Calculated properties

At the r2SCAN level, fcc Al Σ5 (210)[001] symmetric tilt grain boundary with Si segregant (substituting for Al, 1.12 solute atoms per nm²) shows a nearest-neighbor Si-Al distance (shortest) of 2.49 angstrom and a dilation normal to the GB plane relative to the clean GB of -0.04 angstrom.